First-principles data

Calculations on SnGa4O7 (space group Pc, No. 7) with DFT (r2SCAN) yield a theoretical bandgap energy of 2.70 eV.
Calculations on ZrSn2S6 (space group P-31c, No. 163) with DFT-LDA yield a theoretical bandgap energy of 0.51 eV.
With PBEsol+SOC, we obtain for NpRh2Ge2 (space group I4/mmm) (+3% uniaxial strain along [001]) a theoretical bandgap energy of 0.00 eV.
Calculations on monoclinic W18O49 (+1.5% biaxial strain in the (001) plane) with HSE12 yield a theoretical bandgap energy of 0.00 eV.
With hybrid DFT (HSE06), we obtain for RhNiP (space group P4/nmm, No. 129) a theoretical bandgap energy of 0.00 eV.
Calculations on CoIn2TiO6 (space group R3, No. 146) (+2.25% biaxial strain in the (0001) plane) with hybrid DFT (HSE06) yield a theoretical bandgap energy of 0.00 eV.
Calculations on C12H14Ru (space group P212121) (at 3 GPa) with HISS yield a theoretical bandgap energy of 4.29 eV.
Calculations on pyrite-type GeN2 (space group Pa-3, No. 205) (+0.5% biaxial strain in the (001) plane) with GW (G0W0 from PBEsol) yield a theoretical bandgap energy of 3.62 eV.